Computed values

hybrid DFT (HSE06) gives orthorhombic Be₄TiZr (Immm) a cell volume per atom of 12 Å³/atom.